Compound	Space group	Case	Theory	Remark	Result
zinc-blende InP	F-43m	Ni on In's site, charge -1, 2 unpaired electrons, no free-carrier scattering	PBEsol (partly with r2SCAN force constants) + T-matrix and Boltzmann transport	the same calculation in r2SCAN missed its lab check on dopants that give free carriers; the defect's scattering is probably a little low; leaves out scattering by the defect's spin or reorientation; from a small supercell, whose images affect the defect strongly; sensitive to a small gap between the defect's levels	concentration of defects at which the phonon thermal conductivity at 300 K falls by 10% 1.2e+18 cm⁻³; concentration of defects at which the phonon thermal conductivity at 300 K falls by 50% 1.8e+19 cm⁻³
rhombohedral ZnInGaO4	R3m	As_O defect, direction-averaged, ordered crystal model, O site in a 1 Ga/3 Zn coordination shell, defect charge q = -1, phonon-electron scattering omitted	PBEsol (partly with r2SCAN force constants) + T-matrix and Boltzmann transport	the same calculation in r2SCAN missed its lab check on dopants that give free carriers; the defect's scattering is probably a little low; the change in the bonds probably reaches beyond the atoms calculated; the real, disordered material conducts heat much less well	concentration of defects at which the phonon thermal conductivity at 300 K falls by 10% 1.6e+19 cm⁻³; concentration of defects at which the phonon thermal conductivity at 300 K falls by 50% 4.3e+20 cm⁻³
bixbyite In2O3	Ia-3	N on O's site, charge -1, no free-carrier scattering	PBEsol (partly with r2SCAN force constants) + T-matrix and Boltzmann transport	the same calculation in r2SCAN missed its lab check on dopants that give free carriers; the defect's scattering is probably a little low	concentration of defects at which the phonon thermal conductivity at 300 K falls by 10% 7.7e+20 cm⁻³
wurtzite AlN	-	Ru_Al defect, charge state -2, 3 unpaired electrons, free-carrier scattering neglected, directionally averaged	HSE06 (partly with r2SCAN force constants) + T-matrix and Boltzmann transport	the same calculation in r2SCAN missed its lab check on dopants that give free carriers; the defect's scattering is probably a little low; leaves out scattering by the defect's spin or reorientation	concentration of defects at which the phonon thermal conductivity at 300 K falls by 10% 2.2e+18 cm⁻³; concentration of defects at which the phonon thermal conductivity at 300 K falls by 50% 3.8e+19 cm⁻³
zinc-blende GaAs	-	Cl_i defect, charge state +1, free-carrier scattering neglected	r2SCAN + T-matrix and Boltzmann transport	this method missed its lab check on dopants that give free carriers; the defect's scattering is probably a little low; rough, as an atom is too loosely held to be harmonic	concentration of defects at which the phonon thermal conductivity at 300 K falls by 10% 7.1e+18 cm⁻³; concentration of defects at which the phonon thermal conductivity at 300 K falls by 50% 1.2e+20 cm⁻³
β-Si3N4	P63/m	interstitial P, charge +2, 1 unpaired electron, no free-carrier scattering, averaged over directions	PBEsol (partly with r2SCAN force constants) + T-matrix and Boltzmann transport	the same calculation in r2SCAN missed its lab check on dopants that give free carriers; the defect's scattering is probably a little low; leaves out scattering by the defect's spin or reorientation; this method makes the pure crystal's conductivity far too high; a defect's relative effect may be much too large	concentration of defects at which the phonon thermal conductivity at 300 K falls by 10% 8.3e+18 cm⁻³; concentration of defects at which the phonon thermal conductivity at 300 K falls by 50% 1.1e+20 cm⁻³
3C-SiC	F-43m	Pb on C's site, charge +3, 3 unpaired electrons, no free-carrier scattering	r2SCAN + T-matrix and Boltzmann transport	this method missed its lab check on dopants that give free carriers; the defect's scattering is probably a little low; leaves out scattering by the defect's spin or reorientation	concentration of defects at which the phonon thermal conductivity at 300 K falls by 10% 2.4e+18 cm⁻³; concentration of defects at which the phonon thermal conductivity at 300 K falls by 50% 3.3e+19 cm⁻³
zinc-blende GaSb	F-43m	Mg_i defect, charge state +2, free-carrier scattering neglected	r2SCAN + T-matrix and Boltzmann transport	this method missed its lab check on dopants that give free carriers; the defect's scattering is probably a little low	concentration of defects at which the phonon thermal conductivity at 300 K falls by 10% 3.7e+19 cm⁻³; concentration of defects at which the phonon thermal conductivity at 300 K falls by 50% 6.5e+20 cm⁻³